Simulation summary

At the rev-vdW-DF2 level, CH2C* dissociation to CHC* + H* at the (0001) surface of ruthenium shows a carbon-hydrogen distance in the activated complex (bond being broken) of 1.48 Å, a magnitude of the TS imaginary frequency with the slab atoms held fixed of 809 cm-1, a net charge on the adsorbate at the saddle point (Bader partitioning) of -0.71 e and a ZPE correction to the forward barrier of -0.18 eV. At the rev-vdW-DF2 level, C2H5* dissociation to C2H4* + H* at the (321) surface of molybdenum shows a carbon-hydrogen distance in the activated complex (bond being broken) of 1.54 Å, a magnitude of the TS imaginary frequency with the slab atoms held fixed of 842 cm-1, a net charge on the adsorbate at the saddle point (Bader partitioning) of -0.59 e and a ZPE correction to the forward barrier of -0.12 eV. At the rev-vdW-DF2 level, the reaction cyclo[C(CHCH2)CHCHCHCH]* → cyclo[C(CHCH)CHCHCHCH]* + H* on Ir(211) shows a carbon-hydrogen distance in the activated complex (bond being broken) of 1.50 Å, a magnitude of the TS imaginary frequency with the slab atoms held fixed of 875 cm-1, a net charge on the adsorbate at the saddle point (Bader partitioning) of -0.30 e and a ZPE correction to the forward barrier of -0.15 eV. At the rev-vdW-DF2 level, CHCHCH* dissociation to CHCHC* + H* at the (211) surface of rhodium shows a carbon-hydrogen distance in the activated complex (bond being broken) of 1.43 Å, a magnitude of the TS imaginary frequency with the slab atoms held fixed of 492 cm-1, a net charge on the adsorbate at the saddle point (Bader partitioning) of -0.45 e and a ZPE correction to the forward barrier of -0.15 eV.